V2AlO4 (space group Imma) by r²SCAN → average DOS within approximately ±0.4 eV of the Fermi level 0.247 states/eV per atom, spin polarization ratio near the Fermi energy 99.91 %, maximum site-projected spin moment 2.321 Bohr magnetons
HfNi5 (space group F-43m) by GGA-PBEsol (remark: doubtful) → average DOS within approximately ±0.4 eV of the Fermi level 1.073 states/eV per atom
intermetallic Be₄CuCd (space group F-43m, cubic), neutral Cu vacancy, cell size N_atoms = 24 by WC (remark: doubtful) → average DOS within approximately ±0.4 eV of the Fermi level 0.145 states/eV per atom
TiSi (titanium silicide) (space group Cmmm, orthorhombic) by r²SCAN → average DOS within approximately ±0.4 eV of the Fermi level 0.547 states/eV per atom
ScNbH₂ (scandium niobium hydride) (space group Pmmm, orthorhombic), neutral Nb on the Sc site, cell size N_atoms = 32 by GGA-PBE → average DOS within approximately ±0.4 eV of the Fermi level 0.512 states/eV per atom
intermetallic Zr₂Au (space group I4/mmm, tetragonal), Pt on the Au site, substituted fraction x = 1/9 by r²SCAN (remark: doubtful: the average over energy may be far from the value at the Fermi level itself, and can even change the other way) → average DOS within approximately ±0.4 eV of the Fermi level 0.589 states/eV per atom
SrCuNiAs2 (space group I-4m2), Ge substituting for As, 1 in 10 by GGA-PBEsol → average DOS within approximately ±0.4 eV of the Fermi level 0.395 states/eV per atom
intermetallic MgAg₂ (space group C2/m, monoclinic), neutral Ag vacancy (site 2 of 3), cell size N_atoms = 36 by AM05 → average DOS within approximately ±0.4 eV of the Fermi level 0.312 states/eV per atom